Calculated properties

Q: What does PBEsol give for Au on Ga's site in wurtzite GaN [P63mc] (charge -2) (remark: from a small supercell, whose images affect the defect strongly; rough, as an atom is too loosely held to be harmonic)?
A: The on-site spring constant k_min of gold in the most compliant direction is 3.2 eV/Å², the intermediate principal on-site spring constant k_mid of gold is 3.8 eV/Å² and the on-site IFC of Au (stiffest axis) is 11.3 eV/Å².